clean W(110) vs. a-Si3N4 bearing 4.3 NH2/nm² and 4.3 NH/nm², initial uptake of Mo(CO)6 after the inhibitor benzotriazole (100 Pa; a layer with a one-molecule gap in each cell wherever it stays), precursor at 10 Pa by transition-state theory on optB88-vdW//r2SCAN+rVV10 (no better than guessing on published processes) (remark: r2SCAN+rVV10 missed its lab check on sticking probabilities; first steps on ideal surfaces, not a film's selectivity; one patch of a glass that a learned potential made; the slab has a lower form; this approach missed its lab check on selectivity; uptake on Si3N4 may be too high; uptake on W(110) may be too high) => orders of magnitude by which uptake on W(110) is faster than on Si3N4 at 150 °C 9.9, orders of magnitude by which uptake on W(110) is faster than on Si3N4 at 250 °C 8.8, orders of magnitude by which uptake on W(110) is faster than on Si3N4 at 350 °C 7.9